Calculated properties

Task: estimate the r2SCAN meta-GGA result for Y6MgSi2S14 (P3).
Answer: mean Bader charge on yttrium atoms 2.06 e, mean Bader charge on magnesium atoms 1.69 e, mean Bader charge on silicon atoms 2.72 e and mean Bader charge on sulfur atoms -1.39 e

Task: estimate the r2SCAN meta-GGA result for AlCuTi (#189).
Answer: mean Bader charge on titanium atoms 1.18 e, mean Bader charge on copper atoms -2.05 e and mean Bader charge on aluminum atoms 0.87 e

Q: What does r2SCAN meta-GGA give for AgO4Se (#15)?
A: The mean Bader charge on silver atoms is 1.13 e, the mean Bader charge on selenium atoms is 2.93 e and the mean Bader charge on oxygen atoms is -1.02 e.

Q: What does r2SCAN meta-GGA give for F6Fr2InTl (#225)?
A: The mean Bader charge on francium atoms is 0.93 e, the mean Bader charge on thallium atoms is 0.88 e, the mean Bader charge on indium atoms is 2.16 e and the mean Bader charge on fluorine atoms is -0.82 e.

Q: What does r2SCAN meta-GGA give for CaMgAu4 (P6/mmm)?
A: The mean Bader charge on calcium atoms is 1.48 e, the mean Bader charge on magnesium atoms is 1.61 e and the mean Bader charge on gold atoms is -0.77 e.

Q: What does r2SCAN meta-GGA give for Sr2PbSi3O9 (P-1)?
A: The mean Bader charge on strontium atoms is 1.67 e, the mean Bader charge on lead atoms is 1.43 e, the mean Bader charge on silicon atoms is 3.31 e and the mean Bader charge on oxygen atoms is -1.63 e.

Q: What does r2SCAN meta-GGA give for AgMgPdZn (#216)?
A: The mean Bader charge on magnesium atoms is 1.60 e, the mean Bader charge on palladium atoms is -1.12 e, the mean Bader charge on silver atoms is -0.68 e and the mean Bader charge on zinc atoms is 0.20 e.

Task: estimate the r2SCAN+rVV10 result for Se9Ti2 (#2).
Answer: mean Bader charge on titanium atoms 1.64 e and mean Bader charge on selenium atoms -0.36 e

Task: estimate the r2SCAN meta-GGA result for LaInSn2 (P4/mmm).
Answer: mean Bader charge on lanthanum atoms 1.31 e, mean Bader charge on indium atoms -0.22 e and mean Bader charge on tin atoms -0.54 e

Q: What does r2SCAN+rVV10 give for ordered Sr0.5Ca0.5YSe2 (#10)?
A: The mean Bader charge on strontium atoms is 1.40 e, the mean Bader charge on calcium atoms is 1.43 e, the mean Bader charge on yttrium atoms is 1.76 e and the mean Bader charge on selenium atoms is -1.59 e.

Q: What does r2SCAN meta-GGA give for Au9Bi2In (#2)?
A: The mean Bader charge on gold atoms is -0.24 e, the mean Bader charge on indium atoms is 0.86 e and the mean Bader charge on bismuth atoms is 0.66 e.

Q: What does r2SCAN meta-GGA give for Ag3Cl6Zn (#36)?
A: The mean Bader charge on silver atoms is 0.72 e, the mean Bader charge on zinc atoms is 1.18 e and the mean Bader charge on chlorine atoms is -0.56 e.

Task: estimate the r2SCAN meta-GGA result for Pt4ScSi2Zr (#38).
Answer: mean Bader charge on scandium atoms 1.70 e, mean Bader charge on zirconium atoms 1.84 e, mean Bader charge on platinum atoms -1.28 e and mean Bader charge on silicon atoms 0.79 e

Task: estimate the r2SCAN meta-GGA result for CaAu8Ga2 (C2/m).
Answer: mean Bader charge on calcium atoms 1.43 e, mean Bader charge on gold atoms -0.36 e and mean Bader charge on gallium atoms 0.73 e

Task: estimate the r2SCAN+U result for F12Fr2KMo3 (#166).
Answer: mean Bader charge on francium atoms 0.96 e, mean Bader charge on potassium atoms 0.91 e, mean Bader charge on molybdenum atoms 2.18 e and mean Bader charge on fluorine atoms -0.78 e

Task: estimate the r2SCAN meta-GGA result for CaMgPt2Sc (#119).
Answer: mean Bader charge on calcium atoms 1.44 e, mean Bader charge on scandium atoms 1.53 e, mean Bader charge on magnesium atoms 1.51 e and mean Bader charge on platinum atoms -2.24 e

Q: What does r2SCAN meta-GGA give for Fe2Pt2Cu3 (C2/m)?
A: The mean Bader charge on iron atoms is 0.65 e, the mean Bader charge on platinum atoms is -0.88 e and the mean Bader charge on copper atoms is 0.15 e.

Task: estimate the r2SCAN+rVV10 result for Br7Cd2Cs3 (#139).
Answer: mean Bader charge on cesium atoms 0.86 e, mean Bader charge on cadmium atoms 1.09 e and mean Bader charge on bromine atoms -0.68 e

Task: estimate the r2SCAN meta-GGA result for Ga9MgZr2 (#123).
Answer: mean Bader charge on magnesium atoms 1.61 e, mean Bader charge on zirconium atoms 1.30 e and mean Bader charge on gallium atoms -0.47 e

Q: What does r2SCAN meta-GGA give for Li3PmS6Tb2 (#12)?
A: The mean Bader charge on lithium atoms is 0.91 e, the mean Bader charge on promethium atoms is 1.94 e, the mean Bader charge on terbium atoms is 1.94 e and the mean Bader charge on sulfur atoms is -1.43 e.

Q: What does r2SCAN+U give for B2K2O6U (#166)?
A: The mean Bader charge on potassium atoms is 0.86 e, the mean Bader charge on uranium atoms is 2.68 e, the mean Bader charge on boron atoms is 2.41 e and the mean Bader charge on oxygen atoms is -1.54 e.

Task: estimate the r2SCAN meta-GGA result for Al2GaZn (#123).
Answer: mean Bader charge on zinc atoms -0.56 e, mean Bader charge on gallium atoms -0.54 e and mean Bader charge on aluminum atoms 0.55 e

Q: What does r2SCAN meta-GGA give for HfIr6Ta (#123)?
A: The mean Bader charge on hafnium atoms is 1.90 e, the mean Bader charge on tantalum atoms is 1.80 e and the mean Bader charge on iridium atoms is -0.62 e.

Q: What does r2SCAN meta-GGA give for O4PtSr2 (#55)?
A: The mean Bader charge on strontium atoms is 1.57 e, the mean Bader charge on platinum atoms is 1.48 e and the mean Bader charge on oxygen atoms is -1.16 e.

Q: What does r2SCAN+rVV10 give for AuBi2Se (#166)?
A: The mean Bader charge on gold atoms is -0.77 e, the mean Bader charge on bismuth atoms is 0.73 e and the mean Bader charge on selenium atoms is -0.70 e.

Task: estimate the r2SCAN meta-GGA result for Ag3Sb (#25).
Answer: mean Bader charge on silver atoms -0.01 e and mean Bader charge on antimony atoms 0.02 e

Q: What does r2SCAN meta-GGA give for NbRu2Zn (P4/mmm)?
A: The mean Bader charge on niobium atoms is 1.29 e, the mean Bader charge on ruthenium atoms is -0.76 e and the mean Bader charge on zinc atoms is 0.23 e.

Task: estimate the r2SCAN meta-GGA result for Ti5NbSn2 (P-4m2).
Answer: mean Bader charge on titanium atoms 0.72 e, mean Bader charge on niobium atoms -0.36 e and mean Bader charge on tin atoms -1.63 e

Q: What does r2SCAN+rVV10 give for C26H6F4N4S4 (#2)?
A: The mean Bader charge on carbon atoms is 0.21 e, the mean Bader charge on hydrogen atoms is 0.13 e, the mean Bader charge on nitrogen atoms is -1.22 e, the mean Bader charge on sulfur atoms is 0.32 e and the mean Bader charge on fluorine atoms is -0.67 e.

Q: What does r2SCAN meta-GGA give for Nb5Pd2Ta2 (#2)?
A: The mean Bader charge on tantalum atoms is 0.13 e, the mean Bader charge on niobium atoms is 0.34 e and the mean Bader charge on palladium atoms is -0.99 e.

Q: What does r2SCAN meta-GGA give for CuIn2LaNi (#129)?
A: The mean Bader charge on lanthanum atoms is 1.53 e, the mean Bader charge on nickel atoms is -0.71 e, the mean Bader charge on copper atoms is -0.49 e and the mean Bader charge on indium atoms is -0.16 e.

Task: estimate the r2SCAN meta-GGA result for ordered Cs1.5Na0.5CO3 (#164).
Answer: mean Bader charge on cesium atoms 0.87 e, mean Bader charge on sodium atoms 0.92 e, mean Bader charge on carbon atoms 2.29 e and mean Bader charge on oxygen atoms -1.35 e